{"formula": "monoclinic In6Te2S", "sg": "C2/m", "xc": "DFT (PBEsol)", "volume [Å³/atom]": 27.7}